First-principles data

Calculations on TaW₅CN₅ in No. 156 (on the lattice of TaNb5CN5) with GGA-PBE yield a density of electronic states g(E) within roughly 0.4 eV on either side of the Fermi level of 0.518 states/eV per atom.